- reaction Cu(hfac)2(g) + chd(g) → Cu(s) + 2 Hhfac(g) + C6H6(g), Hhfac: hexafluoroacetylacetone (enol), chd: 1,3-cyclohexadiene, hfac: hexafluoroacetylacetonate: optB88-vdW//rev-vdW-DF2 (remark: this method missed its lab check, putting depositions too far uphill) ΔE_rxn (electronic) -1.08 eV, Gibbs free energy of reaction at 200 °C and 1 bar partial pressure of each gas -1.95 eV, Gibbs free energy of reaction at 300 °C and 1 bar partial pressure of each gas -2.11 eV, Gibbs free energy of reaction at 400 °C and 1 bar partial pressure of each gas -2.28 eV
- reaction Ru(EtCp)(dmpd)(g) + 38/3 O3(g) → Ru(s) + 14 CO2(g) + 10 H2O(g), dmpd: 2,4-dimethylpentadienyl: rev-vdW-DF2 (remark: this method missed its lab check, putting depositions too far uphill) ΔE_rxn (electronic) -95.15 eV, Gibbs free energy of reaction at 200 °C and 1 bar partial pressure of each gas -101.58 eV, Gibbs free energy of reaction at 300 °C and 1 bar partial pressure of each gas -103.03 eV, Gibbs free energy of reaction at 400 °C and 1 bar partial pressure of each gas -104.45 eV
- reaction Mo(CH2CHCH2)Cp(CO)2(g) + 21/2 O2(g) → Mo(s) + 8 CO2(g) + 2 CO(g) + 5 H2O(g): rev-vdW-DF2 (remark: this method missed its lab check, putting depositions too far uphill) ΔE_rxn (electronic) -42.06 eV, Gibbs free energy of reaction at 200 °C and 1 bar partial pressure of each gas -44.06 eV, Gibbs free energy of reaction at 300 °C and 1 bar partial pressure of each gas -44.52 eV, Gibbs free energy of reaction at 400 °C and 1 bar partial pressure of each gas -44.97 eV
- reaction W(C6H6)2(g) + 15/2 O2(g) → W(s) + C6H6(g) + 6 CO2(g) + 3 H2O(g): r²SCAN+rVV10//rev-vdW-DF2 (remark: this method missed its lab check, putting depositions too far uphill) ΔE_rxn (electronic) -33.16 eV, Gibbs free energy of reaction at 200 °C and 1 bar partial pressure of each gas -33.89 eV, Gibbs free energy of reaction at 300 °C and 1 bar partial pressure of each gas -34.09 eV, Gibbs free energy of reaction at 400 °C and 1 bar partial pressure of each gas -34.29 eV
- reaction 2 Ni(CH2CHCH2)2(g) + 3 Al(CH3)3(g) → Ni2Al3(s) + 4 CH3CHCH2(g) + 13/4 C2H4(g) + 5/2 CH4(g): rev-vdW-DF2 (remark: this method missed its lab check, putting depositions too far uphill) ΔE_rxn (electronic) -4.80 eV, Gibbs free energy of reaction at 200 °C and 1 bar partial pressure of each gas -7.16 eV, Gibbs free energy of reaction at 300 °C and 1 bar partial pressure of each gas -7.67 eV, Gibbs free energy of reaction at 400 °C and 1 bar partial pressure of each gas -8.16 eV
- reaction Ni(tmeda)Cl2(g) → Ni(s) + tmeda(g) + Cl2(g), tmeda: tetramethylethylenediamine: rev-vdW-DF2 (remark: this method missed its lab check, putting depositions too far uphill) ΔE_rxn (electronic) 2.37 eV, Gibbs free energy of reaction at 200 °C and 1 bar partial pressure of each gas 1.42 eV, Gibbs free energy of reaction at 300 °C and 1 bar partial pressure of each gas 1.25 eV, Gibbs free energy of reaction at 400 °C and 1 bar partial pressure of each gas 1.08 eV
- the reaction Cu(P(CH3)3)(acac)(g) + 2 [AlH(CH3)2]2(g) → CuAl(s) + Al(acac)(CH3)2(g) + 2 Al(CH3)3(g) + P(CH3)3(g) + 2 H2(g), acac: acetylacetonate: RPBE//rev-vdW-DF2 (remark: this method missed its lab check, putting depositions too far uphill) ΔE_rxn (electronic) -1.35 eV, Gibbs free energy of reaction at 200 °C and 1 bar partial pressure of each gas -3.38 eV, Gibbs free energy of reaction at 300 °C and 1 bar partial pressure of each gas -3.77 eV, Gibbs free energy of reaction at 400 °C and 1 bar partial pressure of each gas -4.15 eV
- the reaction CoCp2(g) + CH3OH(g) → Co(s) + 2 CpH(g) + HCHO(g): optB88-vdW//rev-vdW-DF2 (remark: this method missed its lab check, putting depositions too far uphill) ΔE_rxn (electronic) 0.71 eV, Gibbs free energy of reaction at 200 °C and 1 bar partial pressure of each gas -0.13 eV, Gibbs free energy of reaction at 300 °C and 1 bar partial pressure of each gas -0.28 eV, Gibbs free energy of reaction at 400 °C and 1 bar partial pressure of each gas -0.42 eV